First-principles data

Task: estimate the DD-r2SCANH with spin-orbit coupling result for Cs3LaI4Br2 (P-4).
Answer: calculated band gap 5.52 eV